formula & space group & method & bulk modulus B_0 [GPa] \\
\hline
Li-Ba-Bi compound Li₇BaBi & P3m1 & PBEsol & 16 \\